Calculated properties

According to r2SCAN with HSE06 band edges, lanthanum incorporated on the calcium sublattice in orthorhombic Ca<sub>2</sub>TiO<sub>4</sub> (Pnma) (4c (0.22, 0.25, 0.49)) (remark: further charges may be stable) has a zero-phonon line energy E<sub>ZPL</sub> for capture of a hole by the defect with charge 0 of 4.43 eV, an E<sub>rel</sub> (h⁺ capture at q = 0) of 1.25 eV, a mean phonon energy of the q → q + 1 hole-capture transition with q = 0 of 70 meV, a Huang–Rhys factor (lower bound) for hole capture in the 0 charge state of 17.9, a classical NMP hole-capture barrier (initial charge state 0) of 2.02 eV and an emission peak energy for radiative hole capture in charge state 0 of 3.18 eV. At the r2SCAN+rVV10 with HSE06 band edges level, a sulfur self-interstitial in orthorhombic Ba<sub>2</sub>TiS<sub>4</sub> (Pnma) (under the most favorable growth conditions for the defect) shows a formation energy (E<sub>F</sub> = E<sub>g</sub>/2) of 0.44 eV.